- ordered Hf0.5Zr0.5O2 [Pc, #7], defect pair of the O vacancy and a substitutional Ga impurity at the Hf site, polar orthorhombic phase, Hf and Zr in alternate (001) planes, charge 0, spin 1/2, on the O site with 2 Hf and 1 Zr at a mean 2.11 Å, about C1 symmetry, nucleus: Hf with 6 O at 2.00 to 2.23 Å, 3.97 Å from the atom with the most spin: r2SCAN on HSE06 geometries (remark: this charge is never the stable one; the isotropic part lacks core polarization) isotropic component of the ¹⁷⁷Hf hyperfine tensor 8.58 MHz, axial part (A∥ − A_iso)/2 of the ¹⁷⁷Hf hyperfine tensor 2.06 MHz
- hafnon (HfSiO4), defect pair of a Si antisite on the Hf site and a substitutional B impurity at the Si site, charge -2, spin 1/2, about Cs symmetry, nucleus: Hf with 8 O at 2.10 to 2.32 Å, 3.34 Å from the atom with the most spin, mean of 2 alike: r2SCAN on HSE06 geometries (remark: the isotropic part lacks core polarization) isotropic component of the ¹⁷⁷Hf hyperfine tensor -2.48 MHz, axial part (A∥ − A_iso)/2 of the ¹⁷⁷Hf hyperfine tensor -0.09 MHz
- monoclinic HfO2 [P21/c], La on Hf's site, charge +2, spin 3/2, about C1 symmetry, nucleus: Hf with 7 O at 2.05 to 2.18 Å, 7.86 Å from the atom with the most spin: HSE06 (remark: a lower, rearranged state exists; the isotropic part lacks core polarization) isotropic component of the ¹⁷⁷Hf hyperfine tensor -8.54 MHz, axial part (A∥ − A_iso)/2 of the ¹⁷⁷Hf hyperfine tensor 0.25 MHz